First-principles data

MgV2O6(001) (C2/m)/ZnGeN2(100) (Pna2_1) by r2SCAN+rVV10 with HSE06 band edges → hole barrier from the film into the substrate -2.00 eV, electron barrier from the substrate into the film -1.28 eV